Simulation summary

With r²SCAN with HSE06 band edges, we obtain for Sb_P in ordered Ga0.25Al0.75P (P-43m, cubic) (an ordered alloy, in the growth that favours it most, with chemical potentials relative to the elements of 0 eV for Sb and -0.58 eV for P) (remark: not checked against measurements) a formation energy with Fermi level at valence band top (charge 0) of 0.82 eV and a formation energy with Fermi level in mid gap of 0.82 eV.